DFT results

With DD-PBE0 on HSE06 geometries, we obtain for Mo on Ti's site in rutile TiO2 (space group P42/mnm) (charge -1, spin 3/2, about D2h symmetry, nucleus: Ti with 6 O at 1.90 to 2.01 Å, 2.95 Å from the atom with the most spin, mean of 2 alike) (remark: not checked against measurements) a ⁴⁷Ti QCC of 21.7 MHz.